According to RPBE on r2SCAN geometries, interstitial In in Ti2AlN (P63/mmc) (remark: not checked against measurements; it pushes an atom of Al off its site) has an In defect formation energy (reference: elemental bulk In) of 2.66 eV.
At the optB86b-vdW on r2SCAN geometries level, interstitial Mo in NbSi2 (P6222) (remark: not checked against measurements) shows a Mo defect formation energy (reference: elemental bulk Mo) of 4.45 eV.
According to RPBE on r2SCAN geometries, a vanadium atom occupying a Si lattice site in nickel monosilicide (Pnma) (remark: not checked against measurements) has a defect formation energy of dissolved V, chemical potentials fixed by bulk V and bulk Si of 1.58 eV.
According to PBEsol on r2SCAN geometries, an extra Ir atom in porous organosilicate glass (SiCOH) with two methyl groups to three Si (q = +2, EF = Eg/2 above the VBM, average of the lowest-energy sites of all cells) (remark: not checked against measurements; the glass is a bond-switching model) has a formation energy in the Ir-rich limit (bulk Ir reference) of 8.04 eV and a formation energy with μ_Ir set to the energy of an isolated Ir atom of -0.33 eV.
According to DFT-r2SCAN, one excess Mn atom in hydrogenated a-SiN at 20 at.% H (q = +3, EF = Eg/2 above the VBM, average of the lowest-energy sites of all cells) (remark: not checked against measurements; the glass is a bond-switching model; the guest binds to a flaw of the glass in some cells) has a formation energy in the Mn-rich limit (bulk Mn reference) of 4.43 eV and a formation energy with μ_Mn set to the energy of an isolated Mn atom of 1.21 eV.
At the RPBE on r2SCAN geometries level, interstitial Ti in V2N (P-31m) (remark: not checked against measurements; it pushes an atom of V off its site) shows a Ti defect formation energy (reference: elemental bulk Ti) of 4.66 eV.
According to optB86b-vdW on r2SCAN geometries, Rh(Si) in iridium monosilicide (Pnma) (remark: not checked against measurements) has a defect formation energy of dissolved Rh, chemical potentials fixed by bulk Rh and bulk Si of 3.03 eV.
At the PBEsol on r2SCAN geometries level, In(Al) in Mo3Al (Pm-3n) (chemical potentials bounded by the elemental phases or spontaneous vacancy formation, competing compounds not considered) (remark: not checked against measurements) shows a heat of solution of bulk indium at the Mo-rich limit of 0.65 eV and a heat of solution of bulk indium at the Al-rich limit of 1.60 eV.
At the PBEsol on rescaled r2SCAN geometries level, S bound to the Nb vacancy in niobium trialuminide (I4/mmm) (S neighboring 8 Al, incl. Nb vacancy formation, μ_S from S2(g), μ_Nb from pure Nb) (remark: not checked against measurements) shows a solution energy without ZPE correction of 1.12 eV and a solution energy with zero-point vibrational energy (ZPVE) evaluated at the r2SCAN level of 1.14 eV.
At the RPBE on r2SCAN geometries level, Ru(Os) in OsAl (Pm-3m) (remark: not checked against measurements) shows a defect formation energy of dissolved Ru, chemical potentials fixed by bulk Ru and bulk Os of -0.53 eV.
At the r2SCAN+rVV10 on r2SCAN geometries level, one excess Pb atom in hydrogenated a-SiN at 20 at.% H (q = +2, EF = Eg/2 above the VBM, average of the lowest-energy sites of all cells) (remark: not checked against measurements; the glass is a bond-switching model; the guest binds to a flaw of the glass in some cells) shows a formation energy in the Pb-rich limit (bulk Pb reference) of 2.14 eV and a formation energy with μ_Pb set to the energy of an isolated Pb atom of -0.96 eV.
At the DFT-r2SCAN level, Ir(C) in tungsten semicarbide (P-31m) (energetically preferred site among the inequivalent ones) (remark: not checked against measurements) shows a dissolution energy of Ir with bulk Ir and diamond as reference states of 4.42 eV.
At the RPBE on r2SCAN geometries level, Ti(Al) in Ru2Al3 (I4/mmm) (energetically preferred site among the inequivalent ones) (remark: not checked against measurements) shows a defect formation energy of dissolved Ti, chemical potentials fixed by bulk Ti and bulk Al of -0.40 eV.
According to RPBE on r2SCAN geometries, W on Al's site in V2AlC (P63/mmc) (remark: not checked against measurements) has a defect formation energy of dissolved W, chemical potentials fixed by bulk W and bulk Al of 1.32 eV.
At the RPBE on r2SCAN geometries level, Ti(Al) in platinum dialuminide (Fm-3m) (chemical potentials bounded by the elemental phases or spontaneous vacancy formation, competing compounds not considered) (remark: not checked against measurements) shows a heat of solution of bulk titanium at the Pt-rich limit of -0.86 eV and a heat of solution of bulk titanium at the Al-rich limit of 0.46 eV.
At the r2SCAN+rVV10 on r2SCAN geometries level, an added Mn atom in a-SiCN:H (H content 39 at.%) (q = +1, EF = Eg/2 above the VBM, average of the lowest-energy sites of all cells) (remark: not checked against measurements; the glass is a bond-switching model) shows a formation energy in the Mn-rich limit (bulk Mn reference) of 2.02 eV and a formation energy with μ_Mn set to the energy of an isolated Mn atom of -1.43 eV.